First-principles data

Formula  Symmetry  System  Functional  Remark  Result
4H-SiC  -  defect pair of a Sn dopant on a Si site and a Si vacancy, in the lowest form on its migration path  HSE06 hybrid DFT  a rival form or path lies close; not checked against measurements  defect relaxation volume for q = 0 -1.1 Å3
baddeleyite (ZrO2)  -  defect pair of a Cl dopant on an O site and a F dopant on an O site, in its lowest form at each charge  DD-r2SCAN  not checked against measurements  defect relaxation volume in charge state +1 at EF = E_VBM 3.4 Å3; relaxation volume in charge state +1 with the Fermi level at the conduction band minimum 3.7 Å3
monoclinic Ga2O3  -  In dopant on a Ga site, in its lowest form at each charge  r2SCAN meta-GGA  not checked against measurements  defect relaxation volume for q = 0 8.6 Å3; slope of the defect formation energy versus biaxial strain in the (001) plane (tensile positive) for charge state 0 -147 meV/%; dE_f/dε (uniaxial stress ∥ [100], tensile ε > 0, q = 0) -30 meV/%
diamond-cubic Ge  -  W interstitial, in the lowest form on its migration path  HSE06 hybrid DFT  a rival form or path lies close; the same calculation in r2SCAN missed its lab check  defect relaxation volume for q = 0 7.4 Å3
hexagonal La2O3  P-3m1  defect pair of a N dopant on an O site and a N dopant on an O site, in its lowest form at each charge  r2SCAN meta-GGA  not checked against measurements  defect relaxation volume in charge state +3 at EF = E_VBM 15.4 Å3; relaxation volume in charge state +3 with the Fermi level at the conduction band minimum 16.3 Å3
rutile GeO2  P42/mnm  As on Ge's site next to F on O's site, in its lowest form at each charge  DD-r2SCAN  not checked against measurements  defect relaxation volume for q = 0 10.2 Å3; slope of the defect formation energy versus biaxial strain in the (001) plane (tensile positive) for charge state 0 -194 meV/%; dE_f/dε (uniaxial stress ∥ [100], tensile ε > 0, q = 0) -51 meV/%
rocksalt ZrN  -  Mn dopant on a Zr site  DFT (PBEsol)  not checked against measurements  relaxation volume -2.4 Å3; local magnetic moment on the solute atom 3.8 μB; total magnetization change on defect formation 4.0 μB; slope of the defect formation energy versus biaxial strain in the (001) plane (tensile positive) 64 meV/%; formation energy change per unit tensile strain under [100] uniaxial stress 27 meV/%
diamond cubic Si  -  substitutional Tc atom, in its lowest form at each charge  HSE06 hybrid DFT  -  defect relaxation volume in charge state -1 at EF = E_VBM -0.4 Å3; relaxation volume in charge state -1 with the Fermi level at the conduction band minimum 2.4 Å3; strain derivative of the defect formation energy, dE_f/dε, for biaxial tension in the (001) plane, q = -1, EF at the VBM 3 meV/%; strain derivative of the defect formation energy under uniaxial tension along [110], charge state -1, Fermi level at the VBM 1 meV/%
wurtzite GaN  -  defect pair of a Ge dopant on a Ga site and an O dopant on a N site, in its lowest form at each charge  r2SCAN meta-GGA  not checked against measurements  defect relaxation volume for q = 0 4.7 Å3; slope of the defect formation energy versus biaxial strain in the (001) plane (tensile positive) for charge state 0 -127 meV/%; strain derivative of the defect formation energy for uniaxial stress along [100] (tensile strain positive), charge state 0, minimum over defect orientations -73 meV/%; dE_f/dε for uniaxial stress ∥ [100] (ε > 0 in tension, q = 0, max. over orientations) 17 meV/%
wurtzite ZnO  -  Cu dopant on a Zn site, in its lowest form at each charge  HSE06 hybrid DFT  not checked against measurements  defect relaxation volume for q = 0 -0.2 Å3; slope of the defect formation energy versus biaxial strain in the (001) plane (tensile positive) for charge state 0 -18 meV/%; dE_f/dε (uniaxial stress ∥ [100], tensile ε > 0, q = 0) -5 meV/%
w-AlN  -  defect pair of a Li dopant on an Al site and an O dopant on a N site, in its lowest form at each charge  HSE06 hybrid DFT  the spin is unsure; not checked against measurements  defect relaxation volume in charge state +1 at EF = E_VBM 2.8 Å3; relaxation volume in charge state +1 with the Fermi level at the conduction band minimum 9.8 Å3; strain derivative of the defect formation energy, dE_f/dε, for biaxial tension in the (001) plane, q = +1, EF at the VBM 16 meV/%; minimum ∂E_form/∂ε over orientations, uniaxial tension along [100] with lateral relaxation, charge state +1, Fermi level at Ev -8 meV/%; maximum strain derivative of the defect formation energy over orientations, uniaxial tension along [100], charge state +1, Fermi level at the VBM 33 meV/%
cubic IrAl  Pm-3m  Ir vacancy at an APB lying on the (110) plane, with a shift of 1/2[1-11], after sliding sideways from the ideal structure  r2SCAN meta-GGA  -  ΔV_rel at a site remote from the fault plane -5.4 Å3
o-HfO2  Pca21  defect pair of a native O interstitial and a native O interstitial, in its lowest form at each charge  HSE06 hybrid DFT  not checked against measurements  defect relaxation volume for q = 0 13.0 Å3; slope of the defect formation energy versus biaxial strain in the (001) plane (tensile positive) for charge state 0 -123 meV/%; dE_f/dε (uniaxial stress ∥ [100], tensile ε > 0, q = 0) -67 meV/%
cubic Y2O3  -  Ge interstitial, in the lowest form on its migration path  DFT (PBEsol)  not checked against measurements  defect relaxation volume in charge state +4 at EF = E_VBM 22.7 Å3; relaxation volume in charge state +4 with the Fermi level at the conduction band minimum 39.1 Å3
corundum (Al2O3)  -  Cu interstitial, in its lowest form at each charge  r2SCAN meta-GGA  not checked against measurements  defect relaxation volume in charge state +3 at EF = E_VBM 14.6 Å3; relaxation volume in charge state +3 with the Fermi level at the conduction band minimum 38.5 Å3
beta-Si3N4  P63/m  defect pair of a C dopant on a N site and the H interstitial, in its lowest form at each charge  HSE06 hybrid DFT  the pair may not be bound; not checked against measurements  defect relaxation volume in charge state -2 at EF = E_VBM 7.9 Å3; relaxation volume in charge state -2 with the Fermi level at the conduction band minimum 3.4 Å3; strain derivative of the defect formation energy, dE_f/dε, for biaxial tension in the (001) plane, q = -2, EF at the VBM -220 meV/%; minimum ∂E_form/∂ε over orientations, uniaxial tension along [100] with lateral relaxation, charge state -2, Fermi level at Ev -136 meV/%; maximum strain derivative of the defect formation energy over orientations, uniaxial tension along [100], charge state -2, Fermi level at the VBM 15 meV/%
zincblende GaP  F-43m  Ge dopant on a P site, in its lowest form at each charge  HSE06 hybrid DFT  not checked against measurements  defect relaxation volume in charge state -1 at EF = E_VBM 6.0 Å3; relaxation volume in charge state -1 with the Fermi level at the conduction band minimum 9.2 Å3; strain derivative of the defect formation energy, dE_f/dε, for biaxial tension in the (001) plane, q = -1, EF at the VBM -38 meV/%; strain derivative of the defect formation energy under uniaxial tension along [110], charge state -1, Fermi level at the VBM -18 meV/%
fcc Cu  -  In–vacancy pair, in the lowest form on its migration path  RPBE  the same calculation in PBEsol missed its lab check  relaxation volume 5.7 Å3
monoclinic InGaZnO4  P2/m  Ga vacancy, with its cations ordered, in its lowest form at each charge  HSE06 hybrid DFT  an unsure charge correction; not checked against measurements  defect relaxation volume in charge state -3 at EF = E_VBM 5.7 Å3; relaxation volume in charge state -3 with the Fermi level at the conduction band minimum -5.4 Å3
α-quartz SiO2  P3221  As on Si's site next to interstitial H, in its lowest form at each charge  r2SCAN meta-GGA  the pair may not be bound; not checked against measurements  defect relaxation volume in charge state -2 at EF = E_VBM 29.0 Å3; relaxation volume in charge state -2 with the Fermi level at the conduction band minimum -0.9 Å3; strain derivative of the defect formation energy, dE_f/dε, for biaxial tension in the (001) plane, q = -2, EF at the VBM -105 meV/%; minimum ∂E_form/∂ε over orientations, uniaxial tension along [100] with lateral relaxation, charge state -2, Fermi level at Ev -85 meV/%; maximum strain derivative of the defect formation energy over orientations, uniaxial tension along [100], charge state -2, Fermi level at the VBM -18 meV/%
anatase TiO2  -  Cu dopant on a Ti site, in its lowest form at each charge  HSE06 hybrid DFT  not checked against measurements  defect relaxation volume in charge state -1 at EF = E_VBM -0.7 Å3; relaxation volume in charge state -1 with the Fermi level at the conduction band minimum -0.5 Å3
cubic WN  Pm-3m  migration of the H interstitial, at the highest saddle for diffusion in three dimensions, H next to 3 N and 3 W  r2SCAN meta-GGA  rough, from a coarse k-mesh  relaxation volume 1.9 Å3
cubic CaF2  Fm-3m  H interstitial, in the lowest form on its migration path  HSE06 hybrid DFT  not checked against measurements  defect relaxation volume in charge state +1 at EF = E_VBM 7.0 Å3; relaxation volume in charge state +1 with the Fermi level at the conduction band minimum 19.1 Å3
ZrSi  Cmcm  Si on Zr's site  r2SCAN meta-GGA  -  ΔV_rel, 96-site supercell 1.0 Å3; Bader charge on the Si antisite -0.29 e
cubic Rh  Fm-3m  rhodium vacancy at the unstable stacking fault (USF) on (111) for a slip vector of 1/6[11-2]  r2SCAN meta-GGA  -  ΔV_rel at a site remote from the fault plane -5.0 Å3
zinc-blende AlAs  F-43m  O on As's site next to interstitial H, in its lowest form at each charge  HSE06 hybrid DFT  not checked against measurements  defect relaxation volume for q = 0 -22.0 Å3; minimum dE_f/dε over defect orientations for biaxial tensile strain in the (001) plane, charge state 0 69 meV/%; max. slope of formation energy vs. (001) biaxial tensile strain across orientational variants of the defect, charge 0 188 meV/%; strain derivative of the defect formation energy for uniaxial stress along [110] (tensile strain positive), charge state 0, minimum over defect orientations -26 meV/%; dE_f/dε for uniaxial stress ∥ [110] (ε > 0 in tension, q = 0, max. over orientations) 109 meV/%
bixbyite In2O3  Ia-3  defect pair of a Si dopant on an In site and the H interstitial, in its lowest form at each charge  HSE06 hybrid DFT  not checked against measurements  defect relaxation volume in charge state +2 at EF = E_VBM -4.3 Å3; relaxation volume in charge state +2 with the Fermi level at the conduction band minimum 7.5 Å3; biaxial strain coefficient of the defect formation energy ((001) plane, tensile positive), lowest value over all orientations, charge state +2, Fermi energy at the valence-band edge -5 meV/%; largest (most positive) strain derivative of the formation energy among defect orientations, (001) biaxial tension, charge state +2, Fermi level at the valence band maximum 77 meV/%; minimum ∂E_form/∂ε over orientations, uniaxial tension along [110] with lateral relaxation, charge state +2, Fermi level at Ev -31 meV/%; maximum strain derivative of the defect formation energy over orientations, uniaxial tension along [110], charge state +2, Fermi level at the VBM 46 meV/%
bcc Ta  -  Ta vacancy, in the lowest form on its migration path  r2SCAN meta-GGA  the same calculation in PBEsol missed its lab check  relaxation volume -8.1 Å3
cubic Al2Y  Fd-3m  Cl dopant on an Y site  r2SCAN meta-GGA  -  ΔV_rel, 192-site supercell 4.3 Å3; d_min(defect–Y) 2.98 Å; Bader charge on the Cl point-defect atom -0.89 e
α-Al  -  Ru–vacancy pair, in the lowest form on its migration path  DFT (PBEsol)  a rival form or path lies close; this method missed its lab check  relaxation volume -15.3 Å3
tetragonal MoSi2  I4/mmm  off-center H on the Si site  r2SCAN meta-GGA  -  ΔV_rel, 225-site supercell -1.7 Å3; d_min(defect–Mo) 1.75 Å; off-centre displacement of the H defect atom from its site 0.89 Å; Bader charge on the H point-defect atom -0.29 e
θ-CuAl2  I4/mcm  Cr dopant on a Cu site  DFT (PBEsol)  not checked against measurements  relaxation volume 2.1 Å3; local magnetic moment on the solute atom 1.5 μB; total magnetization change on defect formation 1.8 μB; slope of the defect formation energy versus biaxial strain in the (001) plane (tensile positive) -45 meV/%; formation energy change per unit tensile strain under [100] uniaxial stress -15 meV/%